Computed values

We ran SG4 on Co1 Mn1 Ta4 (I422) and found that its average volume per atom is 15.4 A^3/atom.

We ran DFT (r2SCAN) on Ag1 Pd1 Zn3 (C2/c) (at 5 GPa) and found that its average volume per atom is 14.1 A^3/atom.